Ag$_2$CdSnSe$_2$S$_2$ (#6); r2SCAN+rVV10; density 6.07 g/cm³; energy above competing phases 52 meV/atom; cohesive energy 3.21 eV/atom
ZrAu$_2$ (#139); r²SCAN; density 14.32 g/cm³; energy above competing phases -36 meV/atom; cohesive energy 4.82 eV/atom; states at Fermi level 0.34 per eV per atom
SrPdO$_3$ (#62); r²SCAN; density 6.45 g/cm³; cohesive energy 4.53 eV/atom
Hf$_6$N$_2$Po (#20); r²SCAN; density 13.40 g/cm³; energy above competing phases 92 meV/atom; cohesive energy 6.49 eV/atom; states at Fermi level 0.38 per eV per atom
chalcopyrite AuInTe$_2$; r2SCAN+rVV10; density 7.16 g/cm³; energy above competing phases 35 meV/atom; cohesive energy 3.08 eV/atom; states at Fermi level 0.00 per eV per atom
Ba$_2$SrAs$_2$ (#14); r2SCAN+rVV10; density 4.18 g/cm³; energy above competing phases 65 meV/atom; cohesive energy 3.79 eV/atom
Al$_2$Ge$_2$O$_7$ (#15); r²SCAN; density 4.18 g/cm³; cohesive energy 5.60 eV/atom
BaCu$_2$SnSeS$_3$ (#40); r²SCAN; density 4.82 g/cm³; energy above competing phases 3 meV/atom; cohesive energy 4.00 eV/atom
Ni$_3$SnGe$_2$ (#191); LDA; density 8.58 g/cm³; energy above competing phases 49 meV/atom; states at Fermi level 0.56 per eV per atom
CrFe2Pt4 (I4/mmm); r²SCAN; density 15.59 g/cm³; energy above competing phases 45 meV/atom; cohesive energy 5.40 eV/atom; states at Fermi level 0.57 per eV per atom
Mg$_{14}$W$_{14}$N$_{28}$H (#174); r²SCAN; density 10.05 g/cm³; cohesive energy 5.77 eV/atom; states at Fermi level 0.112 per eV per atom
SrSc2RuGe (P4/nmm); r²SCAN; density 5.08 g/cm³; energy above competing phases -61 meV/atom; cohesive energy 4.75 eV/atom; states at Fermi level 0.04 per eV per atom
GeNb$_2$Te$_4$ (#14); r2SCAN+rVV10; density 6.84 g/cm³; cohesive energy 4.46 eV/atom
CoSc$_3$O$_6$ (#148); r²SCAN; density 4.39 g/cm³; energy above competing phases 21 meV/atom; cohesive energy 6.59 eV/atom
InIr$_3$Te$_2$S$_3$ (#19); r2SCAN+rVV10; density 10.36 g/cm³; energy above competing phases 72 meV/atom; cohesive energy 4.81 eV/atom
Zr4NiPd11 (Amm2); r²SCAN; density 10.50 g/cm³; energy above competing phases 14 meV/atom; cohesive energy 5.33 eV/atom; states at Fermi level 0.19 per eV per atom